Relaxed structures from a DFT study of Au on Si's site next to Sb on Si's site in Si (Fd-3m)

They can include metastable forms and reference structures, such as a clean host or a free molecule. Learned potentials proposed many of the starting structures, and made any amorphous part.

A periodic cell (AuSbSi254, charge +1, net moment 1 μB), relaxed in HSE06:
256
Lattice="-10.8781 10.8781 10.8781 10.8781 -10.8781 10.8781 10.8781 10.8781 -10.8781" pbc="T T T"
Si 14.963 6.787 -6.789
Si 9.474 12.233 -6.778
Si 12.175 9.414 -6.699
Si 10.875 5.439 -5.439
Si 13.604 8.12 -5.401
Si 8.145 8.158 -5.438
Si 10.854 10.878 -5.429
Si 8.13 13.604 -5.42
Si 4.078 4.078 -4.08
Si 9.517 4.078 -4.08
Si 6.791 6.796 -4.076
Si 12.233 6.771 -4.051
Si 4.076 9.519 -4.076
Si 9.495 9.512 -4.068
Si 6.779 12.24 -4.065
Si 4.075 14.977 -4.058
Si 8.16 5.442 -2.722
Si 13.598 5.422 -2.703
Si 5.436 8.16 -2.717
Si 10.876 8.159 -2.72
Si 2.72 10.88 -2.715
Si 8.144 10.882 -2.711
Si 5.428 13.604 -2.707
Si 2.716 16.345 -2.689
Si 6.806 4.079 -1.359
Si 12.237 4.07 -1.35
Si 17.657 4.088 -1.368
Si 4.078 6.8 -1.358
Si 9.517 6.8 -1.359
Si 14.952 6.8 -1.358
Si 1.364 9.52 -1.354
Si 6.792 9.517 -1.353
Si 12.234 9.518 -1.36
Si 4.074 12.24 -1.352
Si 9.517 12.237 -1.363
Si 1.36 14.964 -1.351
Si 2.784 2.843 -0.123
Si 5.472 0.022 0.007
Si 8.186 2.73 -0.01
Si 13.598 2.715 0.004
Si 19.002 2.726 -0.006
Si 5.453 5.449 -0.002
Si 10.885 5.445 -0.001
Si 16.306 5.445 0.002
Si 2.722 8.16 0.003
Si 8.162 8.163 0
Si 0.006 10.877 0.009
Si 5.435 10.88 0.005
Si 2.717 13.6 0.005
Si 0 16.324 0.005
Sb 1.248 1.413 1.309
Si 4.242 -1.383 1.424
Si 6.847 1.367 1.353
Si 12.24 1.359 1.361
Si 17.654 1.363 1.357
Si 4.096 4.095 1.367
Si 9.533 4.086 1.36
Si 14.951 4.083 1.361
Si 1.354 6.806 1.359
Si 6.807 6.805 1.362
Si 12.239 6.804 1.36
Si -1.362 9.52 1.362
Si 4.079 9.518 1.364
Si 9.519 9.521 1.36
Si 1.359 12.24 1.363
Si 6.799 12.238 1.359
Si -1.362 14.96 1.361
Si 4.078 14.959 1.363
Si 1.36 17.681 1.378
Si 8.183 -0.004 2.724
Si 13.598 0.002 2.718
Si 19.01 0.004 2.716
Si 5.475 2.717 2.698
Si 10.887 2.722 2.72
Si 16.305 2.725 2.724
Si 2.715 5.444 2.714
Si 8.17 5.443 2.715
Si 13.596 5.444 2.722
Si -0.006 8.161 2.723
Si 5.44 8.157 2.719
Si 10.879 8.161 2.719
Si -2.722 10.879 2.721
Si 2.713 10.877 2.717
Si 8.157 10.877 2.718
Si -0.003 13.599 2.719
Si 5.439 13.597 2.717
Si 2.722 16.315 2.727
Si -0.027 19.023 2.719
Au 2.763 -0.095 2.818
Si -0.176 2.872 2.798
Si 6.855 -1.378 4.098
Si 12.24 -1.354 4.073
Si 17.663 -1.362 4.081
Si 4.245 1.301 4.1
Si 9.533 1.362 4.082
Si 14.952 1.366 4.087
Si 1.364 4.086 4.085
Si 6.817 4.084 4.081
Si 12.241 4.082 4.082
Si 17.661 4.087 4.084
Si -1.365 6.799 4.081
Si 4.078 6.796 4.077
Si 9.523 6.801 4.082
Si -4.081 9.52 4.081
Si 1.357 9.517 4.079
Si 6.798 9.517 4.078
Si -1.36 12.238 4.078
Si 4.069 12.24 4.067
Si 9.516 12.235 4.078
Si 1.355 14.957 4.08
Si -1.385 17.663 4.086
Si 13.6 -2.708 5.428
Si 10.888 0.002 5.443
Si 16.309 0.003 5.443
Si 2.717 2.639 5.373
Si 8.169 2.716 5.44
Si -5.449 5.448 5.449
Si -0.002 5.442 5.449
Si 5.436 5.428 5.428
Si 10.88 5.438 5.44
Si -2.723 8.161 5.445
Si 2.716 8.155 5.436
Si 8.156 8.153 5.437
Si -5.439 10.878 5.441
Si 0 10.879 5.438
Si 5.419 10.874 5.419
Si 10.873 10.875 5.438
Si -2.717 13.598 5.435
Si 2.717 13.598 5.435
Si 8.154 13.594 5.433
Si 5.445 16.309 5.445
Si 8.194 -2.736 5.456
Si 5.516 -0.039 5.49
Si 13.597 2.732 5.453
Si 6.802 -4.08 6.8
Si 12.237 -4.059 6.779
Si 4.085 -1.369 6.809
Si 9.536 -1.358 6.808
Si 1.36 1.342 6.793
Si 6.843 1.36 6.831
Si 12.242 1.364 6.805
Si 4.081 4.037 6.759
Si -1.364 4.077 6.801
Si 9.524 4.081 6.801
Si -4.083 6.802 6.807
Si 1.36 6.799 6.8
Si 6.795 6.791 6.796
Si 12.238 6.798 6.8
Si -6.8 9.521 6.802
Si -1.356 9.517 6.798
Si 4.074 9.516 6.793
Si 9.513 9.517 6.799
Si -4.072 12.236 6.794
Si 1.361 12.237 6.794
Si 6.765 12.241 6.768
Si 4.074 14.955 6.798
Si 13.6 -5.406 8.126
Si 2.716 5.409 8.131
Si 5.429 8.149 8.15
Si 8.104 10.872 8.112
Si 8.157 -5.44 8.16
Si 5.444 -2.725 8.166
Si 10.887 -2.717 8.164
Si 2.722 -0.007 8.16
Si 8.186 -0.005 8.181
Si 0.001 2.714 8.151
Si 5.439 2.708 8.151
Si 10.882 2.723 8.164
Si -2.722 5.441 8.163
Si 8.156 5.435 8.157
Si 10.876 8.149 8.156
Si -5.442 8.169 8.171
Si 0.002 8.158 8.16
Si -2.71 10.883 8.156
Si 2.718 10.876 8.154
Si -5.425 13.6 8.15
Si 0.006 13.599 8.153
Si 5.428 13.595 8.153
Si 9.432 12.26 9.446
Si 12.215 -6.743 9.464
Si 9.511 -4.069 9.514
Si 6.8 -1.357 9.521
Si 4.078 1.357 9.517
Si 9.533 1.363 9.533
Si -4.083 4.084 9.522
Si 1.36 4.071 9.511
Si 6.795 4.075 9.514
Si -1.355 6.796 9.517
Si 4.075 6.778 9.499
Si 9.514 6.797 9.521
Si -9.513 9.513 9.513
Si -4.063 9.517 9.517
Si 1.363 9.516 9.516
Si 6.783 9.514 9.511
Si -6.783 12.231 9.504
Si -1.346 12.238 9.512
Si 4.073 12.236 9.515
Si -6.797 6.839 9.562
Si 10.704 10.8 10.728
Si 10.868 -5.421 10.876
Si 2.717 -2.715 10.878
Si 8.154 -2.713 10.882
Si -0.003 0.001 10.877
Si 5.439 0.003 10.878
Si -2.72 2.72 10.878
Si 2.717 2.714 10.875
Si 8.158 2.72 10.877
Si -5.439 5.446 10.891
Si 0.004 5.434 10.874
Si 5.428 5.426 10.871
Si 2.719 8.145 10.866
Si 8.13 8.139 10.872
Si -2.709 8.158 10.882
Si 0.009 10.878 10.876
Si 5.427 10.873 10.873
Si -8.162 8.224 10.96
Si 9.431 -6.725 12.216
Si 6.764 -4.047 12.235
Si 4.069 -1.348 12.236
Si 1.359 1.357 12.235
Si 6.799 1.361 12.238
Si -1.345 4.065 12.234
Si 4.074 4.071 12.236
Si -4.035 6.766 12.238
Si 1.364 6.792 12.234
Si 6.779 6.785 12.236
Si -1.345 9.516 12.236
Si 4.074 9.511 12.232
Si 9.474 9.498 12.243
Si 8.103 -5.391 13.604
Si 5.418 -2.699 13.602
Si 2.713 0.003 13.598
Si 0.006 2.711 13.599
Si 5.435 2.714 13.596
Si -2.692 5.416 13.603
Si 2.72 5.434 13.596
Si 8.143 5.429 13.594
Si -5.361 8.106 13.638
Si 0.01 8.155 13.595
Si 5.431 8.154 13.595
Si 4.074 -4.073 14.961
Si 1.358 -1.359 14.959
Si 4.078 1.356 14.958
Si -4.078 4.076 14.955
Si 1.364 4.073 14.956
Si 6.791 4.072 14.959
Si -1.342 6.789 14.956
Si 4.075 6.796 14.957
Si 2.716 -2.716 16.321
Si 2.722 2.717 16.316
Si 0.009 5.434 16.315
Si 5.436 5.437 16.316
Si 1.354 1.36 17.671
Si -1.367 4.084 17.667
Si 2.715 0.006 19.033
Si -0.01 2.722 19.02

A periodic cell (AuSbSi254, charge +1, net moment 1 μB), relaxed in HSE06:
256
Lattice="-10.8781 10.8781 10.8781 10.8781 -10.8781 10.8781 10.8781 10.8781 -10.8781" pbc="T T T"
Si 12.221 9.358 -6.767
Si 9.488 12.234 -6.787
Si 5.438 5.436 -5.438
Si 13.616 8.099 -5.406
Si 8.154 8.157 -5.445
Si 8.14 13.603 -5.424
Si 4.078 4.079 -4.075
Si 6.796 6.798 -4.078
Si 12.235 6.762 -4.053
Si 9.531 9.513 -4.103
Si 6.787 12.239 -4.072
Si 4.077 14.968 -4.065
Si 5.448 2.719 -2.718
Si 8.161 5.441 -2.722
Si 13.6 5.417 -2.703
Si 5.442 8.165 -2.723
Si 10.883 8.158 -2.728
Si 2.721 10.88 -2.719
Si 8.169 10.881 -2.735
Si 5.433 13.6 -2.711
Si 2.715 16.329 -2.699
Si 9.524 1.359 -1.358
Si 14.952 1.356 -1.358
Si 6.804 4.082 -1.357
Si 17.66 4.088 -1.366
Si 4.081 6.809 -1.362
Si 9.52 6.802 -1.363
Si 14.952 6.801 -1.362
Si 1.363 9.523 -1.357
Si 6.808 9.52 -1.369
Si 4.078 12.236 -1.356
Si 1.36 14.952 -1.358
Si 12.236 4.068 -1.349
Si 2.787 2.865 -0.124
Si 10.882 0.001 0.002
Si 8.173 2.726 -0.003
Si 13.598 2.715 0.007
Si 19.007 2.73 -0.003
Si 10.883 5.444 -0.003
Si 16.306 5.447 0.001
Si 5.457 5.462 -0.005
Si 2.723 8.166 0
Si 8.168 8.168 -0.005
Si 0.004 10.877 0.007
Si 5.446 10.879 -0.005
Si 2.718 13.593 0.003
Si 5.418 0.012 0.062
Sb 1.262 1.456 1.333
Si 9.527 -1.362 1.361
Si 6.827 1.367 1.366
Si 12.238 1.36 1.363
Si 17.659 1.365 1.359
Si 4.1 4.116 1.366
Si 9.527 4.086 1.361
Si 14.952 4.084 1.361
Si 1.354 6.816 1.359
Si 6.812 6.814 1.36
Si 12.239 6.803 1.359
Si 4.084 9.521 1.359
Si 9.524 9.523 1.358
Si 1.358 12.237 1.363
Si 6.804 12.235 1.356
Si 4.08 14.948 1.361
Si 1.352 17.649 1.367
Si 4.178 -1.457 1.456
Si 8.175 -0.003 2.726
Si 13.598 0.004 2.718
Si 19.017 0.004 2.715
Si 10.883 2.724 2.72
Si 16.308 2.727 2.724
Si 5.485 2.754 2.704
Si 13.596 5.445 2.722
Si 2.715 5.458 2.715
Si 8.178 5.458 2.715
Si -0.008 8.167 2.724
Si 5.443 8.163 2.719
Si 10.884 8.166 2.718
Si 2.715 10.877 2.718
Si 8.162 10.877 2.718
Si -0.005 13.592 2.72
Si 5.442 13.591 2.717
Si 2.722 16.3 2.726
Si -0.036 18.99 2.704
Au 2.777 -0.059 2.834
Si -0.182 2.9 2.803
Si 6.84 -1.374 4.096
Si 12.239 -1.353 4.071
Si 17.668 -1.361 4.079
Si 4.24 1.374 4.11
Si 9.528 1.364 4.081
Si 14.954 1.365 4.084
Si 1.363 4.108 4.091
Si 6.828 4.107 4.085
Si 12.241 4.083 4.081
Si -1.369 6.809 4.084
Si 4.08 6.807 4.079
Si 9.53 6.81 4.083
Si -4.085 9.522 4.083
Si 1.354 9.521 4.084
Si 6.802 9.52 4.08
Si -1.364 12.235 4.081
Si 4.072 12.236 4.071
Si 1.355 14.947 4.081
Si 6.806 14.944 4.078
Si -1.389 17.647 4.085
Si 4.093 17.636 4.096
Si 13.6 -2.706 5.425
Si 0.034 -0.004 5.394
Si 10.884 0.002 5.439
Si 16.313 0.003 5.439
Si 2.723 2.684 5.393
Si 8.167 2.721 5.439
Si 13.597 2.728 5.447
Si -5.447 5.447 5.449
Si 5.44 5.443 5.433
Si 10.881 5.44 5.44
Si -2.728 8.165 5.449
Si 2.716 8.162 5.439
Si 8.161 8.159 5.44
Si -5.442 10.879 5.445
Si -0.009 10.879 5.447
Si 5.425 10.875 5.425
Si 10.878 10.875 5.441
Si -2.721 13.594 5.44
Si 2.717 13.591 5.439
Si 8.16 13.589 5.437
Si -0.002 16.308 5.439
Si 8.185 -2.733 5.452
Si 5.498 -0.02 5.473
Si -0.005 5.457 5.454
Si 5.452 16.291 5.452
Si 6.801 -4.083 6.799
Si 12.236 -4.054 6.776
Si 4.084 -1.365 6.796
Si 9.53 -1.356 6.804
Si 14.956 -1.357 6.797
Si 1.372 1.346 6.78
Si 6.835 1.362 6.825
Si 12.241 1.361 6.8
Si -1.361 4.08 6.8
Si 4.084 4.065 6.775
Si 9.523 4.081 6.801
Si -4.085 6.804 6.811
Si 1.358 6.809 6.806
Si 6.799 6.8 6.8
Si 12.239 6.797 6.802
Si -6.801 9.52 6.807
Si -1.37 9.52 6.813
Si 4.076 9.519 6.797
Si 9.518 9.519 6.803
Si -4.078 12.236 6.802
Si 1.358 12.235 6.8
Si 6.773 12.239 6.776
Si 4.075 14.945 6.804
Si -1.362 14.952 6.801
Si 13.601 -5.398 8.124
Si 0.006 2.713 8.142
Si 2.716 5.427 8.143
Si 8.116 10.874 8.124
Si 8.157 -5.439 8.16
Si 5.441 -2.722 8.158
Si 10.884 -2.713 8.16
Si 2.725 -0.006 8.153
Si 8.18 -0.003 8.176
Si 5.439 2.714 8.151
Si 10.88 2.717 8.159
Si -2.722 5.441 8.163
Si 8.156 5.436 8.157
Si 10.878 8.149 8.161
Si -5.448 8.167 8.178
Si -0.003 8.164 8.167
Si 5.432 8.155 8.155
Si -2.732 10.882 8.179
Si 2.717 10.876 8.159
Si 0.002 13.596 8.158
Si 5.431 13.591 8.16
Si 12.215 -6.73 9.462
Si 9.509 -4.063 9.512
Si 1.359 -1.359 9.513
Si 6.796 -1.355 9.516
Si -1.354 1.358 9.508
Si 4.078 1.36 9.513
Si 9.529 1.361 9.529
Si -4.08 4.078 9.52
Si 1.36 4.073 9.508
Si 6.795 4.077 9.515
Si -6.799 6.815 9.55
Si -1.359 6.798 9.52
Si 4.077 6.788 9.509
Si 9.515 6.793 9.522
Si -9.511 9.51 9.52
Si -4.095 9.518 9.549
Si 1.361 9.519 9.522
Si 6.788 9.516 9.516
Si -6.791 12.23 9.52
Si 9.449 12.26 9.462
Si 10.731 10.809 10.754
Si 10.867 -5.411 10.875
Si 2.717 -2.716 10.875
Si 8.15 -2.71 10.879
Si 0.002 0.002 10.873
Si 5.435 0.002 10.875
Si -2.715 2.716 10.874
Si 2.717 2.717 10.873
Si 8.153 2.714 10.876
Si -5.438 5.436 10.889
Si 0.003 5.434 10.874
Si 5.429 5.429 10.873
Si 10.871 5.425 10.875
Si 8.135 8.14 10.873
Si -8.171 8.18 10.942
Si -2.717 8.157 10.889
Si 2.718 8.151 10.873
Si 5.431 10.874 10.878
Si 9.427 -6.708 12.215
Si 6.76 -4.041 12.235
Si 9.513 -1.355 12.239
Si 4.066 -1.347 12.235
Si 1.361 1.358 12.234
Si 6.794 1.358 12.237
Si -1.342 4.061 12.233
Si 4.074 4.073 12.236
Si 9.511 4.07 12.239
Si -4.035 6.754 12.239
Si 1.362 6.793 12.234
Si 6.782 6.785 12.238
Si 4.076 9.513 12.237
Si 9.481 9.497 12.244
Si 8.099 -5.381 13.605
Si 5.415 -2.696 13.602
Si 2.714 0.005 13.599
Si 8.153 0.001 13.6
Si 0.009 2.71 13.599
Si 5.431 2.713 13.596
Si -2.69 5.409 13.604
Si 2.72 5.435 13.596
Si 8.139 5.419 13.593
Si -5.362 8.081 13.647
Si 0.007 8.154 13.595
Si 5.434 8.154 13.597
Si 6.788 -6.79 14.962
Si 4.075 -4.074 14.962
Si 1.362 -1.357 14.961
Si -1.356 1.355 14.957
Si 4.076 1.357 14.961
Si 1.364 4.075 14.957
Si 6.787 4.067 14.961
Si -1.347 6.791 14.956
Si 4.077 6.795 14.958
Si 2.718 -2.717 16.324
Si 2.722 2.719 16.319
Si 0.008 5.437 16.315
Si 1.357 1.362 17.676
Si -1.365 4.084 17.67
Si 2.714 0.005 19.04
Si -0.007 2.725 19.025

A periodic cell (AuSbSi254), relaxed in HSE06:
256
Lattice="-10.8781 10.8781 10.8781 10.8781 -10.8781 10.8781 10.8781 10.8781 -10.8781" pbc="T T T"
Si 12.174 9.312 -6.853
Si 9.493 12.229 -6.783
Si 8.148 8.15 -5.442
Si 13.577 8.106 -5.436
Si 8.142 13.599 -5.427
Si 4.076 4.075 -4.067
Si 6.792 6.796 -4.076
Si 12.238 6.763 -4.06
Si 9.532 9.516 -4.11
Si 6.788 12.239 -4.071
Si 4.076 14.969 -4.063
Si 5.444 2.715 -2.707
Si 8.16 5.44 -2.721
Si 13.596 5.417 -2.705
Si 5.439 8.166 -2.723
Si 10.88 8.156 -2.734
Si 2.721 10.88 -2.719
Si 8.169 10.875 -2.738
Si 5.434 13.6 -2.711
Si 2.719 16.331 -2.693
Si 9.526 1.359 -1.358
Si 14.952 1.357 -1.356
Si 6.805 4.083 -1.354
Si 17.662 4.088 -1.364
Si 4.081 6.813 -1.362
Si 9.521 6.803 -1.366
Si 1.362 9.523 -1.357
Si 6.808 9.523 -1.369
Si 4.078 12.237 -1.355
Si 1.36 14.949 -1.358
Si 4.09 1.349 -1.339
Si 12.238 4.067 -1.349
Si 2.783 2.844 -0.086
Si 10.882 0 0.005
Si 16.308 -0.003 0.002
Si 8.177 2.727 -0.003
Si 13.597 2.715 0.009
Si 19.01 2.73 0.001
Si 10.885 5.445 -0.004
Si 5.459 5.469 -0.006
Si 2.722 8.167 0.002
Si 8.17 8.171 -0.006
Si 0.004 10.878 0.009
Si 5.446 10.879 -0.004
Si 2.719 13.593 0.005
Si 5.411 0.004 0.088
Si 9.525 -1.361 1.364
Sb 1.302 1.417 1.406
Si 6.829 1.379 1.368
Si 12.239 1.36 1.366
Si 17.659 1.364 1.362
Si 4.113 4.124 1.367
Si 9.531 4.091 1.361
Si 14.952 4.089 1.358
Si 1.355 6.816 1.362
Si 6.818 6.82 1.361
Si 12.243 6.808 1.355
Si 4.084 9.523 1.361
Si 9.529 9.527 1.354
Si 1.359 12.237 1.366
Si 6.808 12.236 1.354
Si 4.08 14.95 1.363
Si 1.34 17.646 1.368
Si 4.144 -1.426 1.499
Si 8.173 0 2.726
Si 13.598 0.002 2.721
Si 19.018 0.002 2.716
Si 10.884 2.726 2.722
Si 16.308 2.73 2.723
Si 5.547 2.82 2.71
Si 13.597 5.448 2.721
Si 2.717 5.458 2.716
Si 8.207 5.486 2.718
Si -0.012 8.167 2.723
Si 5.445 8.165 2.721
Si 10.897 8.179 2.717
Si 2.717 10.877 2.721
Si 8.165 10.879 2.718
Si -0.007 13.591 2.722
Si 5.445 13.591 2.716
Si 2.719 16.303 2.726
Si -0.101 18.928 2.71
Si -0.175 2.894 2.804
Au 2.806 -0.087 2.969
Si 4.285 1.424 4.026
Si 6.831 -1.366 4.097
Si 12.238 -1.357 4.073
Si 17.668 -1.364 4.08
Si 9.527 1.366 4.082
Si 14.954 1.367 4.083
Si 1.368 4.105 4.095
Si 6.868 4.149 4.087
Si 12.242 4.086 4.082
Si -1.369 6.809 4.086
Si 4.083 6.808 4.08
Si 9.551 6.83 4.084
Si -4.088 9.522 4.086
Si 1.352 9.522 4.083
Si 6.805 9.522 4.081
Si -1.367 12.233 4.082
Si 4.076 12.237 4.073
Si 1.353 14.948 4.082
Si 6.807 14.945 4.08
Si -1.43 17.607 4.087
Si 4.085 17.644 4.097
Si 8.18 -2.728 5.447
Si 13.599 -2.711 5.429
Si 0.039 -0.04 5.367
Si 5.491 0.02 5.443
Si 10.883 0.001 5.438
Si 16.313 0.004 5.438
Si 2.76 2.681 5.367
Si 8.172 2.728 5.442
Si 13.598 2.729 5.448
Si 5.447 5.449 5.437
Si 10.887 5.446 5.444
Si 2.715 8.162 5.438
Si 8.167 8.164 5.444
Si -0.011 10.878 5.448
Si 5.429 10.876 5.429
Si -2.727 13.589 5.444
Si 2.718 13.592 5.438
Si 8.162 13.59 5.44
Si -5.445 16.309 5.444
Si -0.009 16.303 5.442
Si 5.447 16.295 5.447
Si -5.446 5.448 5.452
Si -0.001 5.456 5.451
Si -2.729 8.165 5.452
Si -5.445 10.877 5.451
Si 4.071 -1.352 6.749
Si 1.382 1.337 6.737
Si 9.516 -6.797 6.799
Si 6.799 -4.08 6.795
Si 12.237 -4.061 6.784
Si 9.529 -1.357 6.803
Si 14.956 -1.356 6.796
Si 6.835 1.36 6.819
Si 12.24 1.36 6.799
Si -1.36 4.079 6.796
Si 4.081 4.066 6.768
Si 9.528 4.083 6.802
Si -4.087 6.806 6.817
Si 1.358 6.809 6.807
Si 6.801 6.806 6.802
Si 12.242 6.8 6.809
Si -6.802 9.521 6.818
Si -1.372 9.521 6.816
Si 4.075 9.519 6.796
Si 9.522 9.521 6.811
Si -4.081 12.233 6.809
Si 1.359 12.235 6.799
Si 6.78 12.238 6.784
Si -1.364 14.947 6.802
Si 4.076 14.946 6.803
Si 13.599 -5.406 8.137
Si 5.427 -2.708 8.13
Si 2.724 -0.005 8.131
Si 0.018 2.701 8.117
Si 5.441 2.717 8.144
Si 2.722 5.428 8.14
Si 8.125 10.877 8.137
Si 10.874 -8.155 8.16
Si 8.155 -5.436 8.159
Si 10.883 -2.713 8.16
Si 8.181 0.001 8.173
Si 10.882 2.717 8.159
Si -2.72 5.439 8.162
Si 8.158 5.437 8.158
Si -5.448 8.167 8.19
Si -0.003 8.163 8.167
Si 5.431 8.158 8.156
Si 10.882 8.153 8.171
Si -8.163 10.882 8.178
Si -2.734 10.878 8.185
Si 2.717 10.876 8.159
Si 0.002 13.593 8.159
Si 5.432 13.592 8.16
Si 12.223 -6.744 9.484
Si 4.075 -4.071 9.503
Si 9.509 -4.065 9.514
Si 1.361 -1.357 9.499
Si 6.789 -1.356 9.503
Si -1.348 1.359 9.495
Si 4.076 1.358 9.499
Si 9.53 1.359 9.529
Si -4.08 4.08 9.522
Si 1.36 4.067 9.495
Si 6.794 4.076 9.513
Si -1.361 6.799 9.522
Si 4.075 6.789 9.509
Si 9.514 6.792 9.524
Si -9.509 9.507 9.539
Si 1.36 9.519 9.523
Si 6.785 9.516 9.517
Si 9.463 12.253 9.484
Si -6.807 6.82 9.563
Si -4.101 9.526 9.563
Si 10.753 10.814 10.792
Si 5.427 -5.425 10.873
Si 10.867 -5.413 10.879
Si 2.718 -2.713 10.866
Si 8.144 -2.708 10.873
Si 0.005 0.003 10.864
Si 5.432 0.001 10.866
Si -2.709 2.715 10.867
Si 2.716 2.714 10.864
Si 8.152 2.712 10.874
Si -5.437 5.437 10.89
Si 0.004 5.428 10.867
Si 5.427 5.427 10.872
Si 10.87 5.419 10.875
Si 8.128 8.138 10.872
Si -2.719 8.156 10.891
Si 2.718 8.151 10.874
Si -8.163 8.185 10.966
Si 9.431 -6.712 12.221
Si 6.76 -4.041 12.234
Si 9.509 -1.355 12.236
Si 4.065 -1.346 12.231
Si 1.361 1.358 12.23
Si 6.789 1.354 12.234
Si -1.342 4.061 12.232
Si 4.07 4.068 12.232
Si 9.506 4.066 12.239
Si -4.041 6.76 12.246
Si 1.361 6.789 12.232
Si 6.777 6.779 12.239
Si 4.074 9.513 12.239
Si 9.473 9.484 12.245
Si 8.1 -5.381 13.605
Si 5.414 -2.695 13.601
Si 2.714 0.005 13.597
Si 8.149 0 13.599
Si 0.01 2.709 13.598
Si 5.418 2.7 13.595
Si -2.691 5.41 13.603
Si 2.718 5.432 13.596
Si 8.111 5.391 13.596
Si -5.371 8.089 13.644
Si 0.006 8.152 13.594
Si 5.432 8.152 13.599
Si 6.788 -6.79 14.964
Si 4.075 -4.072 14.964
Si 1.369 -1.351 14.964
Si -1.354 1.356 14.96
Si 4.07 1.35 14.964
Si 6.767 4.046 14.962
Si 1.363 4.073 14.96
Si -1.348 6.79 14.958
Si 4.075 6.792 14.959
Si 2.72 -2.714 16.329
Si 0.003 -0.001 16.325
Si 2.72 2.716 16.325
Si 0.007 5.435 16.318
Si 1.359 1.36 17.687
